{"compound": "NH₂- and H-passivated Si(100)-2×1 (one of each per dimer, NH₂ lining one side of the row and H the other)", "system": "surface N atom (bonded to 2 H and Si, and to Ga of the adsorbate; donating an H bond to N; 0.1 Å below the adsorbate-free surface's top heavy atom) beside intact adsorbed GaMe3, coverage 0.85 × 10¹⁴ cm⁻²", "method": "PBEsol ΔSCF on r²SCAN+rVV10 geometries", "remark": "its lab check passed, but had no case like this", "E_B(N 1s) (adsorbate-free surface E_vac = 0, calibrated to one experimental line) [eV]": 402.90}
{"compound": "clean Al(111) surface", "system": "N atom (bonded to 2 C and Hf; one of 2 alike) of intact adsorbed Hf(NEtMe)4, coverage 0.69 × 10¹⁴ cm⁻²", "method": "RPBE ΔSCF on r²SCAN+rVV10 geometries", "remark": "its lab check passed, but had no case like this; the hole is probably overscreened in this small cell", "N 1s core-level binding energy (CLBE, Fermi-level reference, aligned to one measured peak) [eV]": 398.60}